Compound & Space group & Case & Method & Remark & Result \\
\hline
Os & P6$_{3}$/mmc, no. 194 & substitutional vanadium & r²SCAN & not checked against measurements & solution energy (against bulk V) -0.90 eV \\
CH$_{2}$C(OH)CHCO(ads) → CH$_{2}$C(O)CHCO(ads) + H(ads) on the Pt(111) surface & - & - & harmonic transition-state theory on rev-vdW-DF2 & this method missed its lab check on barriers & log10 of the forward rate constant in s⁻¹ (200 °C) 8.1; log10 of the forward rate constant in s⁻¹ (300 °C) 9.0; log10 of the forward rate constant in s⁻¹ (400 °C) 9.6; log10 of the backward rate constant in s⁻¹ (300 °C, per site at unit coverages) 9.2; log10 of the reaction probability per collision from the gas (300 °C) 0.0 \\
hydroxylated β-Ga2O3(010), with 5.8 terminal OH and 5.8 bridging OH per nm² & - & surface Ga atom (bonded to 5 O, and to C of the adsorbate; 1.6 Å below the adsorbate-free surface's top heavy atom) beside the adsorbed product of the step O-GaMe2* → O-Ga(CH2)* + CH4 (earlier: GaMe3 binds at O-H and loses Me as CH4), coverage 0.73 per nm² & r2SCAN+rVV10 & the product may have lower forms & shortest bond length Ga-O 1.94 Å; longest bond length Ga-O 2.14 Å; bond length Ga-C (to the adsorbate) 2.04 Å \\
gas-phase protolysis MoCp2Cl2 + CH3OH → Mo(CH3O)Cp2Cl + HCl & - & - & r2SCAN-D4//ωB97X-D3(BJ) & the same calculation in ωB97M-V missed its lab check on activation energies & activation enthalpy at 298 K (from separated reactants, singlet path) 85.3 kJ/mol \\
InAl7N8 & Cm & Pt on Al's site, an ordered alloy, on the 2a site with 4 N neighbours at a mean 1.91 Å & HSE06 & - & highest stable charge 2 e; lowest stable charge -3 e \\
extra Sb atom in amorphous sp²-bonded BN & - & charge 0, mean over cells & r²SCAN & the glass is a bond-switching model & Bader charge of Sb (at the transition state of migration) 0.48 e; net spin moment (at the transition state of migration) 1 μB; distance from Sb to its nearest atom (at the transition state of migration) 2.24 Å; strain energy of the glass (at the transition state of migration) 0.15 eV \\
ordered Ga$_{0.5}$Al$_{0.5}$Sb & P$\bar{4}$m2, no. 115 & Sn dopant on a Sb site, an ordered alloy & HSE06 & spin-orbit coupling matters here, and is left out; may be too deep; not checked against measurements & transition level above valence band (0/-1) 0.11 eV; transition level below conduction band (0/-1) 0.99 eV \\
first intermediate in the aqueous cleavage of the Si-H bond of SiH(NH2)2-H (a cluster model of hydrogen-rich nitride or polysilazane) by OH⁻ & - & 3 further explicit waters, etchant at 1 mol/L, associative path; at this point: adduct & B3LYP-D4/C-PCM & - & Si-H distance (bond to the leaving group) 1.571 Å; Si-O distance (new bond) 1.832 Å; angle between the new bond and the bond to the leaving group 176 degrees \\
corundum (Al$_{2}$O$_{3}$) & - & H–Zr defect pair (H$_\text{i}$–Zr$_\text{Al}$), charge -1, spin 1/2, about C1 symmetry, nucleus: Al with 6 O at 1.83 to 1.98 Å, 3.66 Å from the atom with the most spin & DD-PBE0 on HSE06 geometries & the isotropic part lacks core polarization & isotropic ²⁷Al hyperfine coupling a 9.17 MHz; axial ²⁷Al hyperfine coupling b (A∥ = a + 2b) 0.61 MHz \\
4H-SiC & - & Cl–As defect pair (Cl$_\text{C}$–As$_\text{Si}$), 4H polytype, charge +1, spin 1/2, on the hexagonal site of C and the hexagonal site of Si, about Cs symmetry, nucleus: Si with 4 C at 1.88 to 1.90 Å, 2.65 Å from the atom with the most spin, mean of 2 alike & DD-PBE0 on HSE06 geometries & the isotropic part lacks core polarization & isotropic ²⁹Si hyperfine coupling a -26.3 MHz; axial ²⁹Si hyperfine coupling b (A∥ = a + 2b) -1.18 MHz \\
InGaZnO$_{4}$ (amorphous) & - & O atom (bonded to 2 In, 1 Ga and 1 Zn; 3.32 Å from the defect) at an O vacancy with one H 2.6 Å away (charge -1; as H on metal; the missing O was bonded to 1 In, 1 Ga and 1 Zn; the metals nearest to the vacant site are In at 1.5 Å, Ga at 1.6 Å, Ga at 2.6 Å, Ga at 3.5 Å and Ga at 3.6 Å) & LAK on r2SCAN geometries & such values missed their lab check; a learned potential made the glass; the structure isn't a minimum in HSE06; metals trap two of the electrons, and in HSE06 such forms are almost never as stable as charge +1 & quadrupole coupling C_Q of ¹⁷O 1.10 MHz \\
bare CoSi2(111), ending in a Si-Co-Si trilayer & - & ordered monolayer of the carboxylic acid C11H5F17O2 (R-COOH → RCOO* + ½ H2, R = 1H,1H,2H,2H-perfluorodecyl), 2.34 molecules per nm², 2 per cell & optB88-vdW on rev-vdW-DF2 geometries & not checked against measurements & reaction energy per molecule (from the uncoated surface and the gas, negative if favourable) -2.03 eV \\